| Compound | Space group | System | Method | Remark | Result |
|---|---|---|---|---|---|
| Sn3GeF8 | C2 | - | DFT (PBE) | - | compression modulus 8 GPa |
| (010) orthorhombic PbF2 surface | - | 7.7 Å thick layer | DFT-LDA | - | conduction band minimum below the vacuum level 2.55 eV |
| MgZn7O8 | Pm | neutral O vacancy (site 4 of 8), 32-atom cell, from the pure elements | DFT (PBE) | - | energy of formation 3.77 eV |
| ThCl4 | I41/amd | (110) surface, 17.9 Å film | HSEsol | doubtful: the k-points may have missed a band edge, or a crossing of bands | computed energy band gap 5.24 eV |
| Ga4Ni3 | C2/m, No. 12 | - | DFT (PBE) | - | a 11.61 Å; b 3.847 Å; unit-cell edge length c 4.832 Å; ρ_calc 7.295 g cm⁻³; average nearest-neighbor distance 2.437 Å; lattice angle β of the conventional cell 106.3 degrees |
| (110) Al2PtRh surface | P4/mmm, No. 123 | 6.6 Å thick layer | r2SCAN meta-GGA | - | average DOS within approximately ±0.2 eV of the Fermi level 0.310 states/eV per atom |
| (110) cubic BaCl2 surface | - | 15.5 Å thick layer | PBEsol+D3(BJ) | - | conduction band minimum below the vacuum level 0.57 eV |
| (110) Ru2TaTi surface | P4/mmm, No. 123 | 6.5 Å thick layer | DFT-LDA | doubtful: it includes the strain energy of another functional's geometry | surface energy γ 2.75 J/m^2 |
| (110) TiTa3 surface | Fm-3m, No. 225 | 7.0 Å thick layer | optB88-vdW | - | E_vac − EF 4.41 eV |
| ZnHgCdS3 | Cm, No. 8 | - | DFT (PBE) | - | average volume per atom 24.2 Å³ per atom |
| (111) antifluorite Li2S surface | - | 13.1 Å thick layer | HSE06@PBE | - | conduction band minimum below the vacuum level 0.90 eV |
| MgCN2 | R-3m, No. 166 | neutral missing magnesium atom (V_Mg), 32-site supercell | r2SCAN meta-GGA | - | M_tot per cell 2 μB; largest single-site spin moment (m_max) 0.148 μB |